Computed values

Ir2ZnSi (P4/mmm) was studied in SevenNet-0 (machine-learned potential), where its softest optical mode frequency at q = 0 (negative if unstable) equals 65.23 cm-1. Within GGA-PBEsol, Cs2ScAlTe4 (C2) (+2% biaxial strain in the (001) plane) is found to have a softest optical mode frequency at q = 0 (negative if unstable) of 22.51 cm-1, an average high-frequency dielectric constant of 4.870 and a direction-averaged n(0) of 2.207. V5RuGe2 (P-4m2) was studied in PET-OMAD-S (machine-learned potential), where its softest optical mode frequency at q = 0 (negative if unstable) equals 140.3 cm-1. Mg2AgZn3 (R-3m) was studied in HSE06 hybrid DFT, where its softest optical mode frequency at q = 0 (negative if unstable) equals 61.18 cm-1. HfSn4S6Se4 (P3m1) was studied in PET-OMat-S+D3(BJ) (machine-learned potential), where its softest optical mode frequency at q = 0 (negative if unstable) equals 14.50 cm-1. Within HSE06 hybrid DFT, Ca2Ga3 (Immm) is found to have a softest optical mode frequency at q = 0 (negative if unstable) of 36.98 cm-1. Within HSE06 hybrid DFT, NbRuPt2 (P4/mmm) is found to have a softest optical mode frequency at q = 0 (negative if unstable) of 110.9 cm-1. ZrSn2CuN (P4/mmm) was studied in r2SCAN meta-GGA, where its softest optical mode frequency at q = 0 (negative if unstable) equals -249.2 cm-1. MnP-type PdSi (Pnma) (-3.6% biaxial strain in the (100) plane, other dimensions held) was studied in GGA-PBEsol, where its softest optical mode frequency at q = 0 (negative if unstable) equals 111.3 cm-1. Within r2SCAN meta-GGA, Ba2TaSnO6 (P4/mmm) is found to have a softest optical mode frequency at q = 0 (negative if unstable) of 64.17 cm-1. MgPb3Sn2Se6 (P3m1) (+3.6% shear strain between [11-20] and [1-100]) was studied in PET-OMAD-S (machine-learned potential), where its softest optical mode frequency at q = 0 (negative if unstable) equals 27.09 cm-1. Within GGA-PBEsol, cubic sodium tetraselenoantimonate is found to have a softest optical mode frequency at q = 0 (negative if unstable) of 59.80 cm-1.